Calculated properties

- PdAgCu2 [P4/mmm], (001) plane strained biaxially by -1.5%: EAM (force field) V/N 14 Å³ per atom